DFT (r2SCAN) predicts that the (0001) surface of ScRhAs (P-62m) (ending in Rh3As2 over Sc3As) has a vacuum work function of 5.33 eV.
DFT (r2SCAN) gives the neutral Hf vacancy (VHf) in InHf₃N₂ (P6₃/mmc, no. 194) (4f position, fractional coordinates 1/3, 2/3, 0.13, hafnium-rich environment) a defect formation energy of 2.53 eV.
DD-RSH-CAM gives F replacing Se (FSe) in SiSeS (P2₁/c, no. 14) a trap level E_t − E_v (1+/0) of 2.06 eV, a trap depth E_c − E_t (1+/0) of 2.35 eV, a trap level E_t − E_v (0/1−) of 2.83 eV and a trap depth E_c − E_t (0/1−) of 1.59 eV.
r2SCAN with HSE06 band edges predicts that the Bi vacancy (VBi) in Bi₂GeO₅ (Cmc2₁, no. 36) (remark: further charges may be stable) has a zero-phonon line for electron capture in charge state +1 of 2.43 eV, a relaxation energy for electron capture in charge state +1 of 1.69 eV, an average phonon energy for electron capture in charge state +1 of 76 meV and a classical electron capture barrier for charge state +1 of 0.08 eV.
DFT (r2SCAN) gives LaAg₂InF₈(101̄) (P2/m, no. 10) (2 F termination above 2 F and LaAg₂In, from the bulk band edges) a CBM depth below vacuum of 4.93 eV.
hybrid DFT (HSE06) gives SnGeS₂ (P2₁/m, no. 11) a computed monolayer band gap of 2.06 eV.
hybrid DFT (HSE06) gives the As vacancy (VAs) in Al₄Sb₃As (P4̄3m, no. 215) (remark: further charges may be stable) a trap level E_t − E_v (3+/1+) of 0.24 eV, a trap depth E_c − E_t (3+/1+) of 1.20 eV, a trap level E_t − E_v (1+/1−) of 0.86 eV and a trap depth E_c − E_t (1+/1−) of 0.58 eV.
DFT (r2SCAN) predicts that interstitial N next to interstitial N in monoclinic HfO2 (P21/c) has a trap level E_t − E_v (4+/2+) of 0.16 eV, a trap level E_t − E_v (2+/0) of 0.97 eV, a trap level E_t − E_v (0/1−) of 2.59 eV and a trap level E_t − E_v (1−/2−) of 2.65 eV.
DFT (r2SCAN) predicts that P migration by the interstitial mechanism in BN (zinc-blende, charge -1) (remark: The r2SCAN search in the smaller supercell gave a path whose top lies 0.3 eV above this path's highest saddle in that same cell; this method missed its lab check) has a ΔE_m for three-dimensional migration of 5.47 eV.
DFT (r2SCAN) gives dilute-limit Co incorporation in CsCl-type ScAl (remark: it replaces Al; with a chemical potential of -0.76 eV for the replaced atom) a solution enthalpy referenced to the pure solute element of -0.67 eV.
DFT (r2SCAN) predicts that Zn₂SnSiAs₄(101) (I4̄, no. 82) (Zn termination above As and, on the other side, As termination above Zn) has an averaged surface energy E_surf of 0.86 J/m^2 and a mean tensile surface stress averaged over in-plane directions of 1.1 N/m.
r2SCAN with HSE06 band edges gives H at an interstitial site (Hᵢ) in YWN₃ (C2/c, no. 15) (Δμ at the growth limit of lowest defect ΔH_f) a defect formation energy at the valence band maximum (q = +1) of -1.25 eV, a defect formation energy at the valence band maximum (q = 0) of 1.42 eV and a defect formation energy at the valence band maximum (q = -1) of 4.42 eV.
r2SCAN+rVV10 predicts that Sr₂Ca₃Sb₄(100) (P2₁/c, no. 14) (Sb termination above Sr) has a scalar surface stress ½ Tr f (positive if tensile) of 0.3 N/m.
DFT (r2SCAN) predicts that a dilute V solute on Ta's site in AlB2-type TaB2 (P6/mmm) (remark: with a chemical potential of -1.32 eV for the replaced atom) has a solution enthalpy referenced to the pure solute element of -1.64 eV.
hybrid DFT (HSE06) predicts that InAlVF₆(0001) (P312, no. 149) (a half layer of In termination above 3 F, from the bulk band edges) has a valence band maximum below the vacuum level of 4.82 eV.
r2SCAN+rVV10 predicts that In₇Te₁₀(101̄1) (R32, no. 155) (InTe₁.₅ (out of In₂Te₂) termination above Te, from the bulk band edges) has a CBM depth below vacuum of 4.12 eV.